DFT results

amorphous HfO$_2$ with 6.7 OH groups/nm², surface Hf atom (bonded to 6 O, and to F of the adsorbate; 3.3 Å below the adsorbate-free surface's top heavy atom; one of 2 alike) beside reacted F2 (split into 2 × F (on Hf)), adsorption density 0.84 nm⁻² by r2SCAN ΔSCF on r2SCAN+rVV10 geometries (remark: its lab check passed, but had no case like this; one small patch, and a learned potential made the glass; other products may be lower; less sure for a transition metal in a compound) -> Hf 4f7/2 chemical shift referenced to the substrate's own Hf 4f7/2 line 0.32 eV, initial-state contribution to the substrate-referenced hafnium 4f7/2 binding-energy shift 0.19 eV, Hf 4f7/2 final-state shift vs. the substrate line 0.13 eV
Mo(110) with half a monolayer of O adsorbed at three-fold hollows in a (2×1) pattern, Hf atom (bonded to 4 F, and to 2 O of the surface) of intact adsorbed HfF4, adsorption density 0.89 nm⁻² by r2SCAN ΔSCF on r2SCAN+rVV10 geometries (remark: not checked against measurements; less sure for a transition metal in a compound) -> Hf 4f7/2 BE shift from Hf with 4 bonded F neighbors in HfF$_4$ vapor (WF of the adsorbate-free surface added) -3.01 eV, initial-state component of the Hf 4f7/2 XPS chemical shift with respect to Hf coordinated by 4 F in gaseous HfF$_4$, after addition of the adsorbate-free substrate's work function -0.29 eV, core-hole screening part of ΔE$_B$(Hf 4f7/2) relative to Hf coordinated by 4 F in HfF$_4$(g), with the adsorbate-free work function Φ added -2.72 eV
OH-terminated α-cristobalite SiO$_2$(101) bearing 4.9 single Si–OH groups per square nanometer, Hf atom (in HHfI2O; bonded to O and 2 I, and to 2 O of the surface) of the adsorbed product of the step O-HfI3* + H2O → O-HfI2(OH)* + HI (earlier: HfI4 binds at O-H and loses I as HI), adsorption density 0.61 nm⁻² by r2SCAN ΔSCF on r2SCAN+rVV10 geometries (remark: not checked against measurements; the product may have lower forms; less sure for a transition metal in a compound) -> Hf 4f7/2 binding energy shift relative to Hf bonded to 4 I in gas-phase HfI$_4$ -0.36 eV, Hf 4f7/2 binding-energy shift excluding final-state relaxation, relative to Hf coordinated to 4 I in gaseous HfI$_4$ -0.38 eV, final-state effect on the Hf 4f7/2 core-electron binding energy shift from Hf bonded to 4 I in gaseous HfI$_4$ 0.02 eV
clean Ru(0001), Hf atom (bonded to 3 N and 5 C) of intact adsorbed HfCp(NMe2)3, adsorption density 0.99 nm⁻² by r2SCAN ΔSCF on r2SCAN+rVV10 geometries (remark: not checked against measurements; less sure for a transition metal in a compound) -> core-level Hf 4f7/2 binding-energy shift (relative to Hf bonded to 3 N and 5 C in gaseous HfCp(NMe2)3, after adding the adsorbate-free surface's work function) 0.46 eV, initial-state part of the Hf 4f7/2 shift (relative to Hf bonded to 3 N and 5 C in gaseous HfCp(NMe2)3, after adding the adsorbate-free surface's work function) 2.86 eV, final-state (screening) part of the Hf 4f7/2 shift (relative to Hf bonded to 3 N and 5 C in gaseous HfCp(NMe2)3, after adding the adsorbate-free surface's work function) -2.40 eV